DFT results

Q: What does r2SCAN meta-GGA give for HfNbC₂ [P4/mmm] (-0.8% isotropic strain within the (100) plane)?
A: The density of states within about 0.2 eV of the Fermi level is 0.278 states/eV per atom, the mean Fermi velocity is 7.610 10⁵ m/s, the energy relative to the unstrained cell is 3.145 meV/atom and the mean in-plane stress, positive in tension is -5.194 GPa.

Task: estimate the r2SCAN meta-GGA result for Ir₂NiSi₆ [I4/mmm].
Answer: density of states within about 0.2 eV of the Fermi level 0.254 states/eV per atom

Q: What does DFT (PBE) give for LaZn₂ [Imma]?
A: The density of states within about 0.2 eV of the Fermi level is 0.808 states/eV per atom.

Task: estimate the r2SCAN meta-GGA result for Ag [Fm-3m] (remark: doubtful).
Answer: density of states within about 0.2 eV of the Fermi level 0.250 states/eV per atom